DFT results

Q: What does r2SCAN with HSE06 band edges give for the oxygen self-interstitial in kyanite (Al2SiO5) (space group P-1, No. 2) (at the chemical potential limit most favorable to the defect)?
A: The E_f(q = +2, EF = E_VBM) is 2.50 eV, the E_f(q = +1, EF = E_VBM) is 2.76 eV, the E_f(q = 0, EF = E_VBM) is 4.09 eV, the E_f(q = -1, EF = E_VBM) is 8.17 eV and the E_f(q = -2, EF = E_VBM) is 11.88 eV.

Q: What does HSE06 hybrid DFT give for an interstitial hydrogen atom in NaZnP (space group P4/nmm, No. 129)?
A: The (+/-) thermodynamic transition level above the valence band edge is 0.99 eV and the (+/-) thermodynamic transition level below the conduction band edge is 0.78 eV.

Q: What does r2SCAN with HSE06 band edges give for a zinc vacancy in Cu2ZnSnS4 (space group I-4, No. 82) (remark: further charges may be stable)?
A: The number of unpaired electrons (q = 0) is 0.00, the number of unpaired electrons (q = -1) is 1 and the number of unpaired electrons (q = -2) is 0.00.

Q: What does r2SCAN meta-GGA give for a (111)-oriented γ′-Fe3PtN surface (Fe3Pt termination above N)?
A: The E_vac − EF is 4.93 eV.

Task: estimate the r2SCAN with HSE06 band edges result for an oxygen vacancy in Sr2ZnWO6 (space group P21/c, No. 14) (atomic position 4e: 0.31, 0.24, 0.03) (remark: further charges may be stable; The perfect crystal gains by a distortion that a defect or a carrier set off in another calculation, so it is probably unstable at 0 K, and these numbers are for the undistorted form).
Answer: (2+/0) thermodynamic transition level above the valence band edge 3.55 eV, (2+/0) thermodynamic transition level below the conduction band edge 1.03 eV, (0/-) thermodynamic transition level above the valence band edge 3.96 eV and (0/-) thermodynamic transition level below the conduction band edge 0.62 eV

Task: estimate the r2SCAN meta-GGA result for a (100)-oriented ZnAl4O7 surface (space group C2/c, No. 15) (half a layer of ZnO termination above AlO2).
Answer: energy of occupied surface states above the valence band maximum 0.90 eV, unoccupied surface-state position below the conduction band edge 0.34 eV and isotropic part of the surface stress tensor (positive for tension) -2.0 N/m

Q: What does r2SCAN meta-GGA give for a (100)-oriented NdNi2In surface (space group Pmma, No. 51) (half a layer of Ni termination above NdNiIn)?
A: The isotropic part of the surface stress tensor (positive for tension) is 1.0 N/m.

Task: estimate the r2SCAN meta-GGA result for a (110)-oriented Sr2ZnTeO6 surface (space group C2/m, No. 12) (half a layer of Zn termination above O).
Answer: surface energy per unit area 1.04 J m-2

Q: What does HSE06 hybrid DFT give for a (011)-oriented BaO3 surface (space group Aea2, No. 41) (half a layer of O termination above half a layer of Ba and O, from the bulk band edges)?
A: The electron affinity is 0.26 eV.

Q: What does r2SCAN meta-GGA give for a (110)-oriented Zr4Cr4Si7 surface (space group I4/mmm, No. 139) (0.5 Si (out of 3 Si) termination above half a layer of Cr, 2.5 Si (out of 3 Si) and 2 Si)?
A: The E_vac − EF is 4.64 eV.

Q: What does r2SCAN meta-GGA give for the (100) surface of zinc-blende GeSi (space group F-43m) (ending in Si over Ge, from the bulk band edges)?
A: The VBM depth below vacuum is 4.97 eV.

Task: estimate the r2SCAN+rVV10 result for an excess electron self-trapped as a small polaron in YGaS3 (space group Ama2, No. 40) (remark: no self-trapped carrier was found).
Answer: self-trapping energy EST 0.00 eV

Task: estimate the r2SCAN meta-GGA result for a configurationally random alloy of LiTa0.5Nb0.5O3 (space group R3c, No. 161).
Answer: mixing enthalpy 1.3 meV/atom, interaction parameter Ω 0.026 eV per shared site, ρ 6.04 g/cm3 and excess volume relative to Vegard's law 0.0 %

Task: estimate the r2SCAN+rVV10 with HSE06 band edges result for a tin-on-sulfur antisite defect in HfSnS3 (space group Pnma, No. 62) (4c position, (x, y, z) = (0.17, 0.25, 0.49), growth chemical potentials minimizing the defect's E_form) (remark: further charges may be stable).
Answer: formation energy with the Fermi level at midgap 2.60 eV

Task: estimate the HSE06 hybrid DFT result for Si on Al's site in Ba3Al3As5 (space group R-3c) (site 36f at 0.03 0.48 0.05) (remark: further charges may be stable).
Answer: (+/-) thermodynamic transition level above the valence band edge 1.44 eV and (+/-) thermodynamic transition level below the conduction band edge 0.51 eV

Task: estimate the r2SCAN meta-GGA result for a dilute La solute in Zr2Co2In (space group P4/mbm) (remark: it replaces Zr; with a chemical potential of -0.52 eV for the replaced atom).
Answer: heat of solution with respect to the pure elemental solute 0.78 eV

Task: estimate the r2SCAN with HSE06 band edges result for a vanadium-on-zinc substitution in Sr2ZnO3 (space group Pnma, No. 62) (at the chemical potential limit most favorable to the defect).
Answer: E_f(q = +3, EF = E_VBM) -5.27 eV, E_f(q = +2, EF = E_VBM) -3.50 eV, E_f(q = +1, EF = E_VBM) -0.87 eV and E_f(q = 0, EF = E_VBM) 3.16 eV

Q: What does r2SCAN meta-GGA give for a dilute Rh impurity in SrCuSn2 (space group Cmcm, No. 63) (remark: it replaces Cu; with a chemical potential of -0.06 eV for the replaced atom)?
A: The heat of solution with respect to the pure elemental solute is -0.90 eV.

Q: What does r2SCAN+rVV10 with HSE06 band edges give for Si on Mg's site in Ag2MgSiTe4 (space group I-42m) (remark: further charges may be stable)?
A: The (+/0) thermodynamic transition level above the valence band edge is 0.41 eV, the (+/0) thermodynamic transition level below the conduction band edge is 1.01 eV, the (0/2-) thermodynamic transition level above the valence band edge is 1.35 eV and the (0/2-) thermodynamic transition level below the conduction band edge is 0.07 eV.

Task: estimate the r2SCAN meta-GGA result for a (110)-oriented CrMnAl surface (space group I4mm, No. 107) (CrMnAl termination above CrMnAl).
Answer: surface energy per unit area 1.52 J m-2

Q: What does r2SCAN meta-GGA give for a (20-1)-oriented Lu2Cr2C3 surface (space group C2/m, No. 12) (C termination above Cr)?
A: The E_vac − EF is 4.37 eV.

Q: What does r2SCAN meta-GGA give for a (112)-oriented NiPt3 surface (space group I4/mmm, No. 139) (NiPt3 termination above NiPt3)?
A: The m_loc of the uppermost Ni sites is 1.16 μ_B and the m_loc of the uppermost Pt sites is 0.27 μ_B.

Task: estimate the r2SCAN meta-GGA result for a (100)-oriented Cu2In2O5 surface (space group Pna21, No. 33) (half a layer of O termination above Cu, In, half a layer of O, O, 2 O, In, Cu, Cu, In, 2 O, O, 2 O, In, Cu, Cu, In, 2 O and O, from the bulk band edges).
Answer: electron affinity 4.95 eV

Q: What does r2SCAN meta-GGA give for a (110)-oriented Li2AgSb surface (space group F-43m, No. 216) (Li2AgSb termination above Li2AgSb, from the bulk band edges)?
A: The VBM depth below vacuum is 3.73 eV.